At the RPBE//r2SCAN+rVV10 level, the etch step *OH + *OH → *O + H2O(g) (H2O forming from OH and a neighbouring OH; once the site has reacted with 2 HBr) on bare bixbyite In2O3(111) (1.78 nm² cell) (remark: not checked against measurements; a better way to the gas may need less; the initial surface may have a lower form) shows an overall barrier (largest rise from any state to a later one, desorption included) of 1.89 eV.

At the PBE0-D3(BJ) on r2SCAN+rVV10 geometries level, one H2O molecule in amorphous Y2Si2O7 (at one cell's bottleneck, in a ring of 3 Y, 3 Si and 6 O atoms, centred 1.95 Å from the nearest atom of the undisturbed glass, closest contact H to O 1.47 Å) (remark: not checked against measurements; a learned potential made the glass; for the intact gas, which may also react with the glass; a lower path may be missing) shows a barrier to permeation (highest point of the easiest path through the glass, relative to the free gas) of 0.89 eV and a barrier to diffusion (highest point of the easiest path through the glass, relative to the lowest site) of 2.30 eV.

At the level of a mean-field microkinetic model on RPBE//rev-vdW-DF2 (worse than guessing on published processes), thermal ALD of W on W(110) from WBr5, then (CH3)3CNH2 (doses: 10 Pa for 2 s then 100 Pa for 10 s, with 5 s purges) (remark: this model missed its lab check; no growth of W; that may be false, as this functional puts deposition too far uphill) shows a net W growth per cycle (100 °C) of 0.00 atoms/nm², a net W growth per cycle (200 °C) of 0.00 atoms/nm² and a net W growth per cycle (300 °C) of -0.020 atoms/nm².

At the r2SCAN+rVV10 level, a short-circuited metal-ferroelectric-metal capacitor with (001)-oriented Pca21 Hf0.5Zr0.5O2 and RuAl(110) electrodes (8 cation planes thick, ordered alloy, CsCl-type RuAl strained to fit the film, abrupt single-domain model, polarization counted from cubic fluorite, with 1/2 H added for each outermost cation at its top interface, polarized away from the top interface, at the interface that the polarization points toward) (remark: not checked against measurements; the film reconstructed here) shows an areal density of contacts from the film's Zr to the electrode's Al of 6.3 per nm², a shortest length of contacts from the film's Zr to the electrode's Al of 2.80 Å, a mean length of contacts from the film's Zr to the electrode's Al of 3.04 Å, an areal density of contacts from the film's Hf to the electrode's Al of 6.3 per nm², a shortest length of contacts from the film's Hf to the electrode's Al of 2.81 Å and a mean length of contacts from the film's Hf to the electrode's Al of 3.18 Å.

At the PBEsol level, the band of the symmetric C-H stretch of CH3 bonded to N (one mode per cell) at the reacting site after the step SiMe3(NMe2) → SiMe3* + NMe2* on bare InAs(110) (1.6 nm² cell) (remark: not checked against measurements; the product may have lower forms; rough, from few k-points) shows an infrared intensity (per cell, summed over both in-plane directions) of 700 km/mol.

According to HISS, a near-interface O vacancy complexed with 2 F atoms for SiO2 on the polar faces of Al0.25Ga0.75N (1.0 Å into amorphous SiO2 from interface 1 (metal-polar Al0.25Ga0.75N(0001)/SiO2)) (remark: one site in one model; shallow levels aren't counted) has a stable charge across the gap of Al0.25Ga0.75N of 0.00 e.

According to a mean-field microkinetic model on rev-vdW-DF2 (worse than guessing on published processes), thermal (plasma-free) ALD of Ru on Ru(10-11), Ru(chd)(CO)3 + O3 chemistry (doses: 10 Pa for 2 s then 100 Pa for 10 s, with 5 s purges, chd: 1,3-cyclohexadiene) (remark: this model missed its lab check; the precursor already loosens a ligand as it lands; the model has no sink for the precursor's carbon, so any that stays limits growth; saturation is unsure, as dense layers rebuild the surface; by-products leave only because the model's crowding weakens their binding; unlimited, CVD-like growth from an endless supply of gas, with solid C favoured; not yet steady) has a net Ru growth per cycle (100 °C) of 6.3 atoms/nm².

At the r2SCAN+rVV10 on rescaled rev-vdW-DF2 geometries level, interstitial nitrogen just below the rhodium (100) surface (3 N adatoms per cell (5.2 nm⁻²), the most weakly bound one moved to its preferred subsurface site no deeper than 2.15 Å while the rest remain adsorbed) (remark: the same calculation in rev-vdW-DF2 missed its lab check on pure metals) shows an energy relative to N on the surface of 1.37 eV.

According to ωB97M-V//ωB97X-D3(BJ), gaseous Mo(CH3)3Cl has a ground-state spin multiplicity of 3.

At the PBEsol on r2SCAN+rVV10 geometries level, a shorted capacitor of polar (Pca21) ZrO2 (001) between Mo(110) electrodes (8 cation planes thick, bcc Mo strained to fit the film, abrupt single-domain model, polarization counted from cubic fluorite, with 1/2 F added for each outermost cation at its top interface) (remark: not checked against measurements; such voltages were far off in lab checks, mostly with the wrong sign) shows a built-in voltage (top electron barrier minus bottom, at zero displacement field) of 0.08 V.

According to r2SCAN, the Y-Si pair (Y_Hf–Si_Hf) in orthorhombic hafnium oxide (HfO2) (space group No. 29) (charge -1, C1 symmetry, local vibrational mode: the 2nd highest of 3) (remark: may lie within the host's longitudinal optical band) has a share of the mode's kinetic energy (on the defect's Si) of 0.22, a share of the mode's kinetic energy (on an O 1.68 Å from the defect's Si, the higher in share of 2 such) of 0.18, a share of the mode's kinetic energy (on an O 1.68 Å from the defect's Si, the lower in share of 2 such) of 0.13, a share of the mode's kinetic energy (on a nearby O, the higher in share of 2 such) of 0.08, a share of the mode's kinetic energy (on an O 1.72 Å from the defect's Si) of 0.04 and a share of the mode's kinetic energy (on a nearby O, the lower in share of 2 such) of 0.02.

At the harmonic transition-state theory on optB88-vdW//rev-vdW-DF2 level, the reaction Si3H8* + F* → SiH3SiH2SiH2* + HF* on Si-terminated HfSi(210) (axes b < c < a) (remark: the same calculation in rev-vdW-DF2 missed its lab check on barriers; an adsorbate has partly split; the barrier may be too low, as DFT didn't follow the whole path) shows a log10 of the forward rate constant in s⁻¹ (200 °C, per site at unit coverages) of -6.1, a log10 of the forward rate constant in s⁻¹ (300 °C, per site at unit coverages) of -2.7, a log10 of the forward rate constant in s⁻¹ (400 °C, per site at unit coverages) of -0.4 and a log10 of the backward rate constant in s⁻¹ (300 °C, per site at unit coverages) of 8.0.

According to transition-state theory on rev-vdW-DF2//r2SCAN+rVV10, the reaction AlMe2* → AlMe* + Me* (further dissociation; following AlMe3 → AlMe2* + Me*; the grafted Al is bonded to three Co of the surface) on bare Co(0001) (0.84 nm² cell) (remark: not checked against measurements) has a log10 of the rate constant of crossing the barrier in s⁻¹ (from the start of the path, 100 °C) of 11.0, a log10 of the rate constant of crossing the barrier in s⁻¹ (from the start of the path, 200 °C) of 11.2, a log10 of the rate constant of crossing the barrier in s⁻¹ (from the start of the path, 300 °C) of 11.3 and a log10 of the rate constant of crossing the barrier in s⁻¹ (from the start of the path, 400 °C) of 11.4.

At the HSE06 ΔSCF on r2SCAN+rVV10 geometries level, an N atom (in C4H12N2Ti; bonded to 2 C and Ti; one of 2 alike) of the adsorbed product of the step O-H* + O-Ti(NMe2)3* → (O)2Ti(NMe2)2* + HNMe2 (earlier: Ti(NMe2)4 binds at O-H and loses NMe2 as HNMe2) on amorphous Ta2O5 with a surface OH density of 4.7 nm⁻² (adsorption density 0.79 nm⁻²) (remark: not checked against measurements; one small patch, and a learned potential made the glass; the surface is metastable, as it has a lower form; the product may have lower forms) shows a core-level N 1s binding-energy shift (relative to N bonded to 2 C and Ti in gaseous Ti(NMe2)4) of -0.52 eV.

According to PBEsol on r2SCAN+rVV10 geometries, a short-circuited Mo(110)/Hf0.5Zr0.5O2(001)/Mo(110) capacitor with a polar Pca2_1 film (8 cation planes thick, ordered alloy, bcc Mo strained to fit the film, abrupt single-domain model, polarization counted from cubic fluorite, with Zr in place of all the outermost cations at its top interface, polarized away from the top interface) (remark: not checked against measurements) has a shift of the top interface's electron barrier from the stoichiometric interface's of 0.22 eV.

At the rev-vdW-DF2 level, the band of the Si-O stretch of O bonded to Si and two Y (one mode per cell) at the reacting site after the step O-H* + SiMe3(NMe2) → O-SiMe3* + HNMe2 on hydroxylated bixbyite Y2O3(111), with 3.1 bridging OH per nm² (1.9 nm² cell) (remark: such values missed their lab check in r2SCAN+rVV10; the product may have lower forms) shows a harmonic wavenumber of 916 cm-1.

At the LC-ωPBE-D3(BJ)/SMD//B3LYP-D4 with no outer waters level, the aqueous conversion of [Fe(C6H9N3O2)(OH)(H2O)3]²⁺ (octahedral, sextet, ligand bound by 1 carboxyl O and 1 ring N, protonated at amine N and ring N) to [Fe(C6H8N3O2)(H2O)3]²⁺ (octahedral, sextet, ligand bound by 1 amine N, 1 carboxyl O and 1 ring N, protonated at ring N) (balanced by liquid water; ligand, in any protonation state: L-histidinate) (remark: not checked against measurements) shows a standard Gibbs energy change at 25 °C of -5.5 kJ/mol.

According to DD-r2SCAN, the Si-Ca pair (Si_Al–Ca_Al) in wurtzite aluminum nitride (minimum-energy configuration at every charge state) (remark: the spin is unsure; the pair may not be bound; not checked against measurements) has a lowest principal value of the elastic dipole (positive if it expands the crystal) (charge +2, Fermi level at the valence band top) of 5.1 eV, a middle principal value of the elastic dipole (positive if it expands the crystal) (charge +2, Fermi level at the valence band top) of 8.8 eV and a highest principal value of the elastic dipole (positive if it expands the crystal) (charge +2, Fermi level at the valence band top) of 21.8 eV.

According to r2SCAN+rVV10, Zr(NMe2)4 adsorbed on a free monolayer of h-BN (molecularly adsorbed at 0.74 per nm²) has a shortest nonbonded distance from adsorbate Zr to surface N of 3.84 Å and a largest change in Zr-N bond length on adsorption of 0.014 Å.

At the r2SCAN level, the oxygen interstitial (O_i) in the vicinity of the SiO2–4H-SiC(11-20) interface (3.5 Å into the amorphous SiO2 from interface 1, bonded to 1 O + 1 Si at charge +1, bonded to 2 Si at charge -2, Fermi level at the VBM of 4H-SiC, against O2 molecules) (remark: one site in one model; not converged with the cell's size; not checked against measurements) shows a formation energy (charge +1) of 2.99 eV and a formation energy (charge 0) of 1.48 eV.

According to r2SCAN, Ca diffusion by exchange with a vacancy in hexagonal niobium disilicide (NbSi2) (space group No. 180) (substitutional on the Si site, paired with V_Si) (remark: not checked against measurements; activation energies built on it missed their lab check) has a migration barrier (along [001]) of 1.88 eV, a upper bound on the migration barrier (in all three dimensions) of 2.32 eV and a top of the highest hop in which the guest moves (above the lowest guest-vacancy pair) of 1.78 eV.

At the r2SCAN+rVV10 level, TiO2-terminated tetragonal SrTiO3 (001), originally clean, after adsorbing 9.9 HF per square nanometre (lateral cell area of 1.21 nm²) (remark: a rebuilt layer, which a real surface needn't reach) shows a mean Bader charge (added F bonded to 1 Ti) of -0.70 e and a mean F-Ti bond length (added F bonded to 1 Ti) of 1.846 Å.

At the r2SCAN level, an O atom (bonded to 2 In and 2 Zn; 3.78 Å from the defect) at interstitial H (charge -1; as a hydroxyl; nearest metals Zn at 2.5 Å, Zn at 2.5 Å, Zn at 2.7 Å, Ga at 2.8 Å and In at 3.1 Å) in amorphous phase of In-Ga-Zn-O with 1:1:2 cation stoichiometry (remark: such values missed their lab check; a learned potential made the glass; it may ionize in a larger cell; metals trap two of the electrons, and in HSE06 such forms are almost never as stable as charge +1; includes a lasting rearrangement of the glass) shows a quadrupole coupling C_Q of ¹⁷O of -2.08 MHz and a field-gradient asymmetry η of 0.65.

At the r2SCAN with semicore states level, an O atom (bonded to 3 Ga at 1.84 to 1.95 Å) in amorphous phase of In-Ga-Zn-O with 1:4:1 cation stoichiometry (defect-free quenched configuration #3) (remark: such values missed their lab check; a learned potential made the glass) shows a quadrupole coupling C_Q of ¹⁷O of 4.56 MHz.

According to LAK with a full core hole on r2SCAN geometries, an O atom (neighbours Zn at 1.91 Å (which has 4 O), Zn at 1.93 Å (4 O), In at 2.15 Å (5 O); 3.14 Å from the defect) at an O vacancy (charge +2; the missing O was bonded to 1 In and 3 Zn; nearest metals Zn at 2.5 Å, In at 2.8 Å, Zn at 2.9 Å, Zn at 3.0 Å and Zn at 3.1 Å) in amorphous In-Zn mixed oxide with a molar In-to-Zn ratio of 1:2 (convolved with a 1 eV broadening function, energies calibrated on the observed peak of ZnO) (remark: not checked against measurements; a learned potential made the glass) has a peak cross-section of the O K-edge absorption (1st of 3 peaks) of 0.84 Mb, a peak cross-section of the O K-edge absorption (2nd of 3 peaks) of 0.50 Mb and a peak cross-section of the O K-edge absorption (3rd of 3 peaks) of 0.53 Mb.

According to r2SCAN, Hf_Ge-doped rutile-type GeO2 (P42/mnm) at 4.17% Ge-site occupancy (1.5×10^21 cm^-3) (periodic dopants in the neutral charge state, lattice vectors of the r2SCAN-relaxed undoped host) (remark: not checked against measurements) has a mean linear lattice strain if the cell were freed of 0.480 %, a lattice strain along c if the cell were freed of 0.559 %, a lattice strain perpendicular to c if the cell were freed of 0.440 %, a linear lattice strain per dopant density of 3.21 Å³ and a calculated change in the band gap from the dopants' lattice strain alone of -0.203 eV.

According to r2SCAN on HSE06 geometries, S on Si's site in zinc-blende SiGe (space group F-43m) (an ordered alloy, charge +1, spin 1/2, about Td symmetry) has a net spin on all the Ge atoms of 0.69 electrons, a net spin on all the S atoms of 0.05 electrons and a net spin on all the Si atoms of 0.27 electrons.

At the rev-vdW-DF2 level, Rh in place of one Pt atom 1.0 Å below the Si-terminated PtSi(011) surface (axes b < a < c) (remark: this method missed its lab check on pure metals) shows a substitution energy (Rh taken from solid Rh, Pt returned to solid Pt) of -0.26 eV and a segregation energy (from the like site 4.0 Å deep, negative if this site is favored) of 0.27 eV.

At the r2SCAN level, zinc blende ZnO doped with Ce on 2.08% of cation sites, charge-compensated by cation vacancies on 2.08% of cation sites (relaxed lattice parameters and positions (zero stress), one Zn46CeO48 SQS, no configurational averaging) (remark: not checked against measurements) shows a lattice constant a of 4.555 Å.

According to r2SCAN+rVV10, wurtzite-phase AlN in which 12.5% of the cations are replaced by magnesium and 12.5% by hafnium, with the substituents filling neighboring basal cation layers one by one (stress-free Al36Mg6Hf6N48 supercell, coherent polarization reversal via the layered hexagonal structure) (remark: not checked against measurements) has a switching barrier of 169.2 meV per formula unit, an energy of the reversed state relative to the start, with the dopants left in place of 0.0 meV per formula unit and a spontaneous polarization (half the charge switched along c) of 127.5 μC/cm².

According to PBE0-D3(BJ)/SMD//B3LYP-D4, aqueous Si-O scission with F⁻ as the etching species (SiF3-OSiH3 cluster for SiO2) (associative pathway, 3 additional explicit waters, etchant concentration 1 mol/L) (remark: this method missed its lab check) has a Gibbs energy barrier at 25 °C (largest rise from the reactants or any minimum reached first) of 36.9 kJ/mol and a log10 of the Eyring rate per bond in s⁻¹ (25 °C, 1 mol/L of etchant) of 6.3.

According to HSE06, the vacancy-Ca pair (V_O–Ca_Zr) in monoclinic zirconia (space group No. 14) (charge -1, spin 1/2, on the O site with 3 Zr at a mean 2.09 Å, about C1 symmetry, nucleus: O with 2 Zr at 1.99 to 2.03 Å and 1 Ca at 2.29 Å, 3.68 Å from the atom with the most spin) has a principal ¹⁷O hyperfine value (smallest in size) of -4.89 MHz, a principal ¹⁷O hyperfine value (middle in size) of -5.01 MHz, a principal ¹⁷O hyperfine value (largest in size) of -9.58 MHz and a core-polarization part of the isotropic ¹⁷O hyperfine coupling of 1.08 MHz.